Calculated properties

Within r2SCAN+rVV10, ZrCo6Ge6 in P6/mmm (+3% biaxial strain in the (0001) plane) is found to have a density of states within about 0.4 eV of the Fermi level of 0.594 states/eV per atom, an energy relative to the unstrained cell of 22.70 meV/atom and a mean in-plane stress, positive in tension of 9.008 GPa.

TiMnFe4 in P-6m2 was studied in PBE (remark: doubtful), where its density of states within about 0.4 eV of the Fermi level equals 1.056 states/eV per atom, its spin polarisation near the Fermi level equals 12.50 % and its largest spin moment on one atom equals 3.233 μB.

ordered Sn1.5Si1.5Ge2C in Pmm2 was studied in PBEsol, where its density of states within about 0.4 eV of the Fermi level equals 0.153 states/eV per atom.

W2NbVS8 in Pmm2 was studied in rSCAN (remark: doubtful), where its density of states within about 0.4 eV of the Fermi level equals 0.415 states/eV per atom.

Within PBE, FeGa4 in Im-3m (remark: doubtful) is found to have a density of states within about 0.4 eV of the Fermi level of 0.781 states/eV per atom and a highest zone-centre vibration of the computed cell of 318.3 cm⁻¹.

TiTaO4 in P-421m was studied in AM05, where its density of states within about 0.4 eV of the Fermi level equals 0.531 states/eV per atom, its spin polarisation near the Fermi level equals 40.18 % and its largest spin moment on one atom equals 0.598 μB.

Within PBEsol, TaNb2N3 in Amm2 (-2% uniaxial strain along [100]) is found to have a density of states within about 0.4 eV of the Fermi level of 0.214 states/eV per atom.

BaHfIr6Si4 in P6/mmm was studied in PBE (remark: doubtful), where its density of states within about 0.4 eV of the Fermi level equals 0.355 states/eV per atom.

Li2FeCo3O8 in R3m was studied in PBE+U, where its density of states within about 0.4 eV of the Fermi level equals 0.311 states/eV per atom, its spin polarisation near the Fermi level equals 94.75 % and its largest spin moment on one atom equals 4.013 μB.

Mo3VS5Se3 in P3m1 was studied in PBE, where its density of states within about 0.4 eV of the Fermi level equals 0.146 states/eV per atom, its spin polarisation near the Fermi level equals -21.23 % and its largest spin moment on one atom equals 0.929 μB.

ordered W0.5Mo0.5B2 in R-3m (+1.5% biaxial strain in the (10-10) plane) was studied in LDA, where its density of states within about 0.4 eV of the Fermi level equals 0.294 states/eV per atom.

MnFe2PtCo8 in Pmm2 was studied in PBEsol, where its density of states within about 0.4 eV of the Fermi level equals 1.330 states/eV per atom, its spin polarisation near the Fermi level equals -13.17 % and its largest spin moment on one atom equals 2.584 μB.

Within WC, Cr3O in P-31c is found to have a density of states within about 0.4 eV of the Fermi level of 1.119 states/eV per atom.

AuCu2Bi3 in P-3m1 (on the lattice of AuCu2Sn3) was studied in PBE, where its density of states within about 0.4 eV of the Fermi level equals 0.400 states/eV per atom.

Ni5S8 in C2/m (-1% biaxial strain in the (001) plane) was studied in PBE, where its density of states within about 0.4 eV of the Fermi level equals 0.577 states/eV per atom, its energy relative to the unstrained cell equals 1.399 meV/atom and its mean in-plane stress, positive in tension equals -1.282 GPa.

Within PBE, Zr3Mo2AlN6 in P3m1 is found to have a density of states within about 0.4 eV of the Fermi level of 0.356 states/eV per atom.

LaTiO3 in Pnma (on the lattice of LaLuO3) was studied in PBEsol, where its density of states within about 0.4 eV of the Fermi level equals 0.532 states/eV per atom.

Within PBE, Zr4Co2In5 in P2/m (+3% biaxial strain in the (001) plane) is found to have a density of states within about 0.4 eV of the Fermi level of 0.565 states/eV per atom, an energy relative to the unstrained cell of 17.51 meV/atom and a mean in-plane stress, positive in tension of 4.213 GPa.

Within PBEsol, NbMoAl10 in R-3 is found to have a density of states within about 0.4 eV of the Fermi level of 0.226 states/eV per atom.

Fe2MnNi3B6 in Amm2 was studied in PBE, where its density of states within about 0.4 eV of the Fermi level equals 0.448 states/eV per atom, its spin polarisation near the Fermi level equals 3.75 % and its largest spin moment on one atom equals 1.012 μB.

Within r²SCAN, Ga7PSb6 in R3m is found to have a density of states within about 0.4 eV of the Fermi level of 0.030 states/eV per atom.

Within LDA, NiCo2TiAl2 in P-4m2 is found to have a density of states within about 0.4 eV of the Fermi level of 0.946 states/eV per atom.

ordered W0.5Mo0.5N in P-6m2 (P-6m2 order with 12% unlike pairs) was studied in SCAN, where its density of states within about 0.4 eV of the Fermi level equals 0.438 states/eV per atom.

Within LDA, ordered Hf0.5Zr0.5NbO4 in P-4m2 (-3% biaxial strain in the (001) plane) (remark: doubtful) is found to have a density of states within about 0.4 eV of the Fermi level of 0.542 states/eV per atom.

NaVS2 in C2/m (+4.5% biaxial strain in the (001) plane) was studied in PBE (remark: doubtful), where its density of states within about 0.4 eV of the Fermi level equals 0.746 states/eV per atom.

Within AM05, Cu2NiSe3 in P-6m2 (remark: doubtful: the average over energy may be far from the value at the Fermi level itself, and can even change the other way) is found to have a density of states within about 0.4 eV of the Fermi level of 0.690 states/eV per atom.

EuCoPdAl9 in P-6m2 was studied in PBEsol, where its density of states within about 0.4 eV of the Fermi level equals 0.530 states/eV per atom, its spin polarisation near the Fermi level equals 45.69 % and its largest spin moment on one atom equals 6.614 μB.

Within PBE, HfNbN2 in Pmmn is found to have a density of states within about 0.4 eV of the Fermi level of 0.339 states/eV per atom and an energy relative to the P-6m2 order of -21.99 meV/atom.

YNi4B in P6/mmm (+3.6% biaxial strain in the (10-10) plane, other dimensions held) was studied in LDA, where its density of states within about 0.4 eV of the Fermi level equals 0.604 states/eV per atom, its energy relative to the unstrained cell equals 40.52 meV/atom and its mean in-plane stress, positive in tension equals 14.18 GPa.

Within LDA, VNbC2 in R-3m is found to have a density of states within about 0.4 eV of the Fermi level of 0.467 states/eV per atom.

BaFe2S3 in Cmcm was studied in PBE, where its density of states within about 0.4 eV of the Fermi level equals 0.591 states/eV per atom.

Ti2IrNiSi2 in Pmn21 (-1.5% biaxial strain in the (100) plane) was studied in PBEsol, where its density of states within about 0.4 eV of the Fermi level equals 0.642 states/eV per atom, its energy relative to the unstrained cell equals 6.555 meV/atom and its mean in-plane stress, positive in tension equals -5.028 GPa.